At the r²SCAN level, Al2PSb (space group Pmc2_1) (remark: without LO-TO splitting) shows a maximum zone-center phonon frequency (no LO-TO splitting) of 420 cm⁻¹.
At the r²SCAN level, gallium aluminum phosphide (GaAlP2) (space group P-4m2) (under 1.5 GPa) (remark: without LO-TO splitting) shows a maximum zone-center phonon frequency (no LO-TO splitting) of 449 cm⁻¹.
According to AM05, BeCu2 intermetallic (space group I4/mmm) (remark: without LO-TO splitting) has a maximum zone-center phonon frequency (no LO-TO splitting) of 470 cm⁻¹.
According to r²SCAN+D3(BJ), HfPtSe3Te (space group P3m1) (remark: without LO-TO splitting) has a maximum zone-center phonon frequency (no LO-TO splitting) of 220 cm⁻¹.
At the r²SCAN level, Sc3FeO (space group Pm-3m) (remark: without LO-TO splitting) shows a maximum zone-center phonon frequency (no LO-TO splitting) of 453 cm⁻¹.
According to r²SCAN, potassium zinc telluride (K2ZnTe2) (space group Ibam) (remark: without LO-TO splitting) has a maximum zone-center phonon frequency (no LO-TO splitting) of 186 cm⁻¹.
According to r²SCAN, Pb4CdSe2Te3 (space group R3m) (remark: without LO-TO splitting) has a maximum zone-center phonon frequency (no LO-TO splitting) of 142 cm⁻¹.
At the PET-MAD-S 1.6+D3(BJ) (machine-learned potential) level, PtCl3I (space group C2/m) (biaxially strained by -2.4% in the (001) plane) (remark: without LO-TO splitting) shows a maximum zone-center phonon frequency (no LO-TO splitting) of 328 cm⁻¹.